Task: estimate the PBEsol result for BaAu2GaGe (I-4m2).
Answer: mean density of states in a window of roughly ±0.4 eV centred on EF 0.474 states/eV per atom, Voigt–Reuss–Hill shear modulus 26.17 GPa, Hill Young's modulus EH 70.30 GPa, elastic stiffness c11 122.4 GPa, elastic stiffness c12 42.48 GPa and elastic stiffness c13 61.76 GPa

Task: estimate the HSE12s result for a (100)-oriented surface of Ba2YO3F (P4/nmm) (film thickness 6.5 Å).
Answer: ionisation energy 4.56 eV

Task: estimate the r2SCAN result for Hf substituting for Ti (HfTi) (14-fold site) in Ti6BSb2 (P-62m) (substitution level 1/18).
Answer: lattice constant a 7.042 Å, length of lattice vector c 3.532 Å, average distance from the dopant site to its 2 nearest neighbors 2.435 Å and relative change in volume per atom 1.158 %

Task: estimate the r2SCAN result for a (110)-oriented surface of Ti2TaMn3 (P4/mmm) (film thickness 4.2 Å) (remark: doubtful: a missing or small moment may come from starting with too little spin, or none).
Answer: mean nearest-neighbour distance 2.377 Å, slab thickness between the outermost nuclei 2.301 Å and minimum interatomic distance 2.312 Å

Q: What does r2SCAN give for Na4LiRuO4 (C2) (remark: doubtful)?
A: The mh* (harmonic average over directions) is 2.421 m_0.

Task: estimate the r2SCAN result for the (110) surface of Y5Pd4Ga (P4/mmm) (7.4 Å film).
Answer: surface energy γ 1.15 J/m2

Q: What does r2SCAN+D3(BJ)-ATM give for a neutral vacant Se site (VSe) in Zn7S5Se2 (Imm2) (relative to the pure elements, supercell of 28 atoms)?
A: The defect formation energy is 4.01 eV.

Task: estimate the r2SCAN result for a (11-20)-oriented surface of Ta2NbVN4 (P-6m2) (film thickness 4.3 Å).
Answer: surface energy γ 3.29 J/m2

Q: What does rVV10 give for a 2D sheet of CoO8Cl2 (R-3) (1 layer thick)?
A: The ionisation energy is 7.41 eV.

Task: estimate the LC-ωPBE result for ordered LiBa0.5Ca0.5Bi (C2/m).
Answer: Voigt–Reuss–Hill shear modulus 29.33 GPa, Hill Young's modulus EH 69.27 GPa, isotropic Poisson ratio (VRH) 0.181, polycrystalline longitudinal elastic wave velocity vl 3.574 km/s, S-wave velocity of the polycrystalline material 2.231 km/s and elastic Debye temperature θD 239.3 K

Q: What does PBEsol give for ordered Zn0.25Cd0.5Hg0.25Te (P-42m)?
A: The CBM effective mass is 0.04 m_0.

Task: estimate the r2SCAN+SOC result for Y2SiSe (I41/amd).
Answer: theoretical bandgap 0.00 eV

Task: estimate the LDA result for Mg5Cu (P-62m).
Answer: mean density of states in a window of roughly ±0.2 eV centred on EF 0.256 states/eV per atom

Q: What does HSE06 give for Ge substituting for B (site 2 of 4) in B3P2As (Pmm2) (1 in 12) (remark: doubtful: it includes the strain energy of another functional's geometry)?
A: The substitutional energy is 3.11 eV.

Task: estimate the PBEsol result for SrMgCl4 (Cmmm).
Answer: theoretical bandgap 4.28 eV

Q: What does B3PW91 give for a neutral K vacancy (site 2 of 3) in K3AlO3 (C2/m) (28-atom cell)?
A: The theoretical energy separation between the highest filled and lowest empty states is 0.000 eV, the total spin moment per cell is 1 μ_B and the maximum local spin moment is 0.232 μ_B.